Computed values

Within r2SCAN, Cu3Au-type Cu3Pt is found to have an elastic constant C44 of 92.04 GPa, a Voigt-Reuss-Hill Poisson ratio ν_VRH of 0.352, a longitudinal wave velocity of the polycrystalline aggregate of 4.639 km s⁻¹, a speed of sound (shear waves, polycrystal) of 2.218 km s⁻¹ and a ΘD (elastic) of 319.7 K.

Within MACE-MPA-0 (machine-learned potential), CaYB2O6 [R-3] is found to have an elastic constant C44 of 31.83 GPa, a Voigt-Reuss-Hill Poisson ratio ν_VRH of 0.341, a longitudinal wave velocity of the polycrystalline aggregate of 6.406 km s⁻¹, a speed of sound (shear waves, polycrystal) of 3.149 km s⁻¹ and a ΘD (elastic) of 448.9 K.

Within PET-OMat-S (machine-learned potential), AgSn3 [P4/mmm] is found to have an elastic constant C44 of 8.78 GPa, a Voigt-Reuss-Hill Poisson ratio ν_VRH of 0.397, a longitudinal wave velocity of the polycrystalline aggregate of 3.019 km s⁻¹, a speed of sound (shear waves, polycrystal) of 1.248 km s⁻¹ and a ΘD (elastic) of 143.6 K.

TlGa3Al2Sb6 [P3m1] was studied in SevenNet-0 (machine-learned potential), where its elastic constant C44 equals 12.26 GPa, its Voigt-Reuss-Hill Poisson ratio ν_VRH equals 0.357, its longitudinal wave velocity of the polycrystalline aggregate equals 3.391 km s⁻¹, its speed of sound (shear waves, polycrystal) equals 1.601 km s⁻¹ and its ΘD (elastic) equals 169.7 K.